DFT results

When the dissociation step *CHNC → *CH + *CN on the (110) facet of CoSi2 terminated by both Co and Si is calculated with RPBE//rev-vdW-DF2 (remark: not checked against measurements), the ΔE_rxn (species adsorbed separately) is -0.18 eV.
When the reaction HCOOH* → CHOH* + O* on Ru(0001) precovered with 1.3 dmpd per nm² (1.59 nm² cell, dmpd: 2,4-dimethylpentadienyl) is calculated with optB88-vdW//rev-vdW-DF2 (remark: not checked against measurements; an adsorbed state may be short-lived), the ΔE_rxn (species adsorbed separately) is -0.29 eV.